Calculated properties

crystal	symmetry	method	wavenumber ν̃ of the most intense IR line [cm-1]	IIR of the strongest band [km/mol]	infrared intensity sum [km/mol]	highest polar LO phonon frequency [cm-1]
MgHgSe2	I-42d	r²SCAN+rVV10 and r²SCAN	283	299	944	314